Simulation summary

clean (110) surface of molybdenum, reaction Hf(NMe2)4 → Hf(NMe2)3* + NMe2* (Hf(NMe2)4 = tetrakis(dimethylamido)hafnium) at a full inhibitor layer of ethanol (bound by EtOH → C2H5O* + ½ H2; 5.9 per nm²), less one molecule per cell,, surface cell area 1.54 nm²
functional: r2SCAN+rVV10
remark: not checked against measurements; a product has no bond to the surface, and might desorb; the inhibitors move aside, over an unknown barrier; the reference layer relaxed to a lower form
E(adsorbed products) − E(separated reactants): 1.18 eV

bare Ru(0001), reaction HfCl4 → HfCl3* + Cl* at a full inhibitor layer of pivalic acid (bound by tBuCOOH → C5H9O2* + ½ H2; 3.8 per nm²), less one molecule per cell,, 1.57 nm² cell
functional: r2SCAN+rVV10
remark: not checked against measurements; the inhibitors move aside, over an unknown barrier
E(adsorbed products) − E(separated reactants): -2.72 eV

Ti(HI)NI2* dissociation into TiNI2* and HI* on the N/Ti-terminated TiN(100) surface
functional: r2SCAN+rVV10//rev-vdW-DF2
remark: this method puts whole depositions too far uphill; a bond is so stretched that an adsorbate may be little more than its pieces
reaction energy for separately adsorbed reactants and products: 0.09 eV

the reaction CH3O* → CH3* + O* on Rh(111)
functional: RPBE//rev-vdW-DF2
remark: not checked against measurements
reaction energy for separately adsorbed reactants and products: -0.11 eV

elementary step SiHOC(CF3)(CHC(CF3)(O))* → SiOC(CF3)(CHC(CF3)(O))* + H* over the Ir(111) slab
functional: RPBE//rev-vdW-DF2
remark: not checked against measurements
reaction energy for separately adsorbed reactants and products: -0.11 eV

amorphous SiO2 with 4.1 OH per nm², reaction [C2H3O2]* + Ti(NMe2)4 → NMe2* + [C2H3O2]Ti(NMe2)3 (Ti(NMe2)4 = tetrakis(dimethylamido)titanium) at a full inhibitor layer of acetic acid (bound by AcOH + OH* → C2H3O2* + H2O; 3.4 per nm²), 1.45 nm² cell
functional: rev-vdW-DF2//r2SCAN+rVV10
remark: not checked against measurements; one patch of a glass that a learned potential made; the slab has a lower form
E(adsorbed products) − E(separated reactants): -0.01 eV

Cl atom transfer from adsorbed SiCl2I to the Si-terminated CoSi2(111) surface, leaving SiClI*
functional: optB88-vdW//rev-vdW-DF2
remark: not checked against measurements
reaction energy for separately adsorbed reactants and products: 0.10 eV